Calculations on Cd₄Hg₂SSe₅ (#146) with hybrid DFT (HSE06) yield a calculated largest energy gap near the Fermi level of 1.000 eV and a calculated ε(lowest unoccupied) − ε(highest occupied) of 1.000 eV.
With N12, we obtain for a film, in (110) orientation, of MgTiCuIn (about 11 Å thick) a work function of 3.7 eV.
Calculations on substitutional chlorine on the sulfur site (next to 3 Hf) in HfSn₂S₂Se₄ (#156) (1 in 8) with HSE06+D3(BJ) yield a calculated ε(lowest unoccupied) − ε(highest occupied) of 0.000 eV.
With PBEsol+U, we obtain for a neutral V vacancy in InVO4 (Pnc2) (24-atom cell) a calculated largest energy gap near the Fermi level of 1.752 eV and a calculated ε(lowest unoccupied) − ε(highest occupied) of 0.062 eV.